formula, symmetry, case, functional, result
IrPdPt6, "P4/mmm, tetragonal", "neutral iridium-site vacancy, cell size N_atoms = 32", SCAN, density of states within about 0.4 eV of the Fermi level 1.340 states/eV per atom
vanadium disilicide (VSi2), "P3_212, trigonal", "substitutional zirconium on the vanadium site, 1 of 9 replaced", r²SCAN, density of states within about 0.4 eV of the Fermi level 0.405 states/eV per atom
HfNi4Rh, "F-43m, cubic", "substitutional platinum on the rhodium site, 1 of 4 replaced", r²SCAN, density of states within about 0.4 eV of the Fermi level 1.157 states/eV per atom
AsSb3Te3, "C2/m, monoclinic", "neutral arsenic-site vacancy, cell size N_atoms = 42", HSE06+D3(BJ), density of states within about 0.4 eV of the Fermi level 0.197 states/eV per atom
BaGa4Pd3, "P4/mmm, tetragonal", -, LDA, density of states within about 0.4 eV of the Fermi level 0.458 states/eV per atom
BaGaO8P2, "C2/m, monoclinic", -, optB88-vdW, density of states within about 0.4 eV of the Fermi level 0.685 states/eV per atom
Co2La2Si, "R-3m, rhombohedral", "substitutional manganese on the cobalt site, 1 of 14 replaced", GGA-PBEsol, density of states within about 0.4 eV of the Fermi level 1.075 states/eV per atom; spin polarisation near the Fermi level -2.40 %; net spin moment of the cell 1.277 μB; largest spin moment on one atom 1.839 μB
Nb2C, Pnma, "B substituting for C, 1 in 8", r2SCAN+D3(BJ)-ATM, density of states within about 0.4 eV of the Fermi level 0.510 states/eV per atom
AuBa2Ga4Pt3, "P-4m2, tetragonal", -, r2SCAN+SOC, density of states within about 0.4 eV of the Fermi level 0.522 states/eV per atom
Ca2Ge4Pt3Ta, "P-4m2, tetragonal", "neutral platinum-site vacancy (8-fold site), cell size N_atoms = 30", HSE06, density of states within about 0.4 eV of the Fermi level 0.337 states/eV per atom
GaHf12In3, "P4/mmm, tetragonal", -, r²SCAN, density of states within about 0.4 eV of the Fermi level 0.784 states/eV per atom
Al3CoLa3Sn2, "P31m, trigonal", "neutral tin-site vacancy, cell size N_atoms = 27", mBEEF, density of states within about 0.4 eV of the Fermi level 0.549 states/eV per atom